Simulation summary

Calculations on tetragonal Ni$_{2}$CuAl (100) (I4/mmm) (5.6 Å film) with DFT (LDA) (remark: doubtful: it includes the strain energy of another functional's geometry) yield a surface energy per unit area of 2.37 J/m².

Calculations on the (110) surface of Zr2NbBi (P4/mmm) (10.4 Å film) with DFT-r2SCAN yield a surface energy per unit area of 1.28 J/m².

Calculations on the (010) surface of Mg2Nb2O7 (C2/m) (13.1 Å film) with optPBE-vdW (remark: doubtful: it includes the strain energy of another functional's geometry) yield a surface energy per unit area of 0.82 J/m².

With PET-OMAD-S (machine-learned potential), we obtain for tetragonal Ti$_{5}$In$_{2}$Sb (100) (I4/mmm) (6.2 Å film) a surface energy per unit area of 1.41 J/m².

Calculations on orthorhombic Sn$_{2}$OFBr (110) (Cmme) (10.3 Å film) with DFT-HSE06 yield a surface energy per unit area of 0.08 J/m².

Calculations on monoclinic NaO$_{2}$Cl (010) (C2/c) (12.9 Å film) with DFT-r2SCAN yield a surface energy per unit area of 0.25 J/m².

With DFT-HSE06, we obtain for cubic TaW$_{2}$Mo (110) (F-43m) (4.5 Å film) (remark: doubtful: it includes the strain energy of another functional's geometry) a surface energy per unit area of 3.31 J/m².

Calculations on orthorhombic nickel monosilicide (100) (Pmmn) (7.4 Å film) with MACE-MPA-0 (machine-learned potential) (remark: doubtful) yield a surface energy per unit area of 1.67 J/m².